| compound | symmetry | functional | result |
|---|---|---|---|
| K3RhV2O8 | P-3m1, No. 164 | r²SCAN | oxygen 2p occupation number per atom 4.9; barycentre of the filled part of the O 2p band referenced to the valence band edge E_v -3.29 eV |
| SrPdCuAs2 | P4/nmm, No. 129 | r²SCAN | arsenic 4p occupation number per atom 4.0; occupied As 4p band centre relative to E_F -3.43 eV |
| Sr2CuAu4Sn3 | P-4m2, No. 115 | r²SCAN | tin 5p occupation number per atom 3.3; occupied Sn 5p band centre relative to E_F -2.95 eV |
| Pb5Zr4TiO15 (PZT 80/20) | Cm, No. 8 | r²SCAN | titanium 3d occupation number per atom 2.0; barycentre of the filled part of the Ti 3d band referenced to the valence band edge E_v -3.03 eV; oxygen 2p occupation number per atom 4.9; barycentre of the filled part of the O 2p band referenced to the valence band edge E_v -2.18 eV |